DFT results

[AM05] L12 CoPd3, (111)-oriented surface, 8.9-Å-thick slab: net magnetization = 0.79 μB/atom
[GGA-PBEsol] GdPd3 [Pm-3m], (111) surface, 4.7 Å film: net magnetization = 1.80 μB/atom
[SCAN] EuLu3Hg2Cd2 [P-4m2]: net magnetization = 0.90 μB/atom
[GGA-PBEsol] trirutile FeTa2O6, (100)-oriented surface, 9.6-Å-thick slab: net magnetization = 0.44 μB/atom
[GGA-PBEsol] CoNiCu [Imm2], (010)-oriented surface, 9.0-Å-thick slab: net magnetization = 0.79 μB/atom
[GGA-PBE] Ti3InO6 [R3]: net magnetization = 0.30 μB/atom
[GGA-PBEsol] CsVF4 [P-62m]: net magnetization = 0.33 μB/atom
[rev-vdW-DF2] CoCl2 [P-3m1]: net magnetization = 1.00 μB/atom
[GGA-PBE] FeAlF5 [Immm], (100)-oriented surface, 3.6-Å-thick slab: net magnetization = 0.57 μB/atom
[rev-vdW-DF2] PbO-type FeTe: net magnetization = 0.98 μB/atom
[GGA-PBE] AuCu5, (001) slab, parent-cubic {111} orientation, thickness of about 13 Å, with replacement of the outermost copper by nickel: net magnetization = 0.18 μB/atom
[GGA-PBE] NiFe, (001) slab, roughly 9 Å in thickness, corresponding to a {110} face of the cubic parent: net magnetization = 1.74 μB/atom
[GGA-PBE] VNbO4 [Imm2], (100)-oriented surface, 4.0-Å-thick slab: net magnetization = 0.33 μB/atom
[r²SCAN] FeCo, (110) film, about 10 Å thick, with Ru for the outermost Co: net magnetization = 2.21 μB/atom
[GGA-PBE] Co, (0001) film, about 10 Å thick, with Ni for the outermost Co: net magnetization = 1.24 μB/atom
[DFT-LDA] ordered Ta0.5Nb0.5Cr2C3 [Pmmm] (remark: doubtful): net magnetization = 0.41 μB/atom